Computed values

At the rev-vdW-DF2 level, SiH$_2$Cl(ads) on W(110) (remark: some starts fell apart, so it may be short-lived) shows a net Bader charge of the adsorbate of -0.57 e, an adsorption-induced work function shift Δφ for a surface area of 1.14 nm² per adsorbate of 0.13 eV and a highest adsorbate normal-mode frequency (harmonic approximation) of 1568 cm^-1.
According to rev-vdW-DF2, MoH$_2$(ads) on Mo(111) has a net Bader charge of the adsorbate of -0.68 e, an adsorption-induced work function shift Δφ for a surface area of 1.2 nm² per adsorbate of 0.09 eV and a highest adsorbate normal-mode frequency (harmonic approximation) of 1322 cm^-1.
According to rev-vdW-DF2, Rh(acac)(CO)2 adsorbed on Rh(111) precovered with 23.5 B per nm² (1.57 nm² cell, acac: acetylacetonate) (remark: the surface itself rearranges; the layer has a lower arrangement that the search missed; the search may have missed a lower arrangement of the layer) has a net Bader charge of the adsorbate of -2.74 e, an adsorption-induced work function shift Δφ of -0.72 eV and a highest adsorbate normal-mode frequency (harmonic approximation) of 3062 cm^-1.
At the rev-vdW-DF2 level, Ta(CH$_3$O)$_4$ adsorbed on the (110) facet of Al$_3$Ta with Al as the terminating layer shows a net Bader charge of the adsorbate of -1.69 e, an adsorption-induced work function shift Δφ for a surface area of 1.4 nm² per adsorbate of -1.30 eV and a highest adsorbate normal-mode frequency (harmonic approximation) of 3000 cm^-1.
At the rev-vdW-DF2 level, Ti(HBr)N(ads) on TiN(100) with N/Ti termination (remark: some starts fell apart, so it may be short-lived) shows a net Bader charge of the adsorbate of -0.17 e, an adsorption-induced work function shift Δφ for a surface area of 1.07 nm² per adsorbate of 0.13 eV and a highest adsorbate normal-mode frequency (harmonic approximation) of 1785 cm^-1.
At the r²SCAN+rVV10 level, SiH$_3$Cl-adsorbed α-cristobalite SiO$_2$ (101) surface, 4.9 single silanol groups/nm² (intact molecule, surface coverage 0.61 nm^-2) shows a net Bader charge of the adsorbate of 0.02 e and a vacuum level shift ΔE$_{vac}$ due to adsorption of -0.06 eV.
At the rev-vdW-DF2 level, SiH$_3$Cl(ads) on Si-terminated t-MoSi$_2$(112) (Mo precoverage = 19.4 nm⁻²) (simulation cell of 1.24 nm² in the surface plane) (remark: an adsorbed state may be short-lived; it may split as it lands) shows a net Bader charge of the adsorbate of -0.04 e, an adsorption-induced work function shift Δφ of -0.44 eV and a highest adsorbate normal-mode frequency (harmonic approximation) of 2215 cm^-1.
According to rev-vdW-DF2, CH$_3$C(C)C(C)(CH$_3$)O(ads) on Ru(0001) has a net Bader charge of the adsorbate of -1.33 e, an adsorption-induced work function shift Δφ for a surface area of 1.02 nm² per adsorbate of -0.75 eV and a highest adsorbate normal-mode frequency (harmonic approximation) of 3028 cm^-1.